scalar-relativistic PBE0 gives an isolated system of one neutral fluorine atom and one neutral gold atom (lowest electronic state found, relative to the separate atoms) (remark: not checked against measurements) an interaction energy ΔE_int at 0.6 Å of 585.0 eV, an interaction energy ΔE_int at 0.7 Å of 333.8 eV, an interaction energy ΔE_int at 0.8 Å of 198.0 eV, an interaction energy ΔE_int at 0.9 Å of 119.6 eV, an interaction energy ΔE_int at 1 Å of 71.96 eV and an interaction energy ΔE_int at 1.1 Å of 42.26 eV. scalar-relativistic MP2 gives an isolated system of one neutral neon atom and one neutral hafnium atom (lowest electronic state found, relative to the separate atoms) (remark: not checked against measurements) an interaction energy ΔE_int at 0.6 Å of 566.6 eV and an interaction energy ΔE_int at 0.7 Å of 319.3 eV.